Calculations on the (110) surface of TiV2Cr [P4/mmm] (6.2 Å film) with HSE06 yield a computed Eg of 0.00 eV.
With HSE12s, we obtain for trititanium aluminide (Ti3Al) [I4/mmm] a computed Eg of 0.00 eV. As measured, Ti3Al (P63/mmc) has a band gap of 0 eV (metallic, no gap).
Calculations on the (110) surface of PtCu4 [I4/mmm] (5.8 Å film) with HSE06 yield a computed Eg of 0.00 eV.
With HSE06, we obtain for the (100) surface of Hf3NiGe2 [Pnma] (10.6 Å film) a computed Eg of 0.00 eV.